Simulation summary

With rSCAN, we obtain for LiPt6Pd (space group P4/mmm) (-3% uniaxial strain along [001]) a D(E) averaged from about 0.2 eV below to about 0.2 eV above E_F of 0.978 states/eV per atom.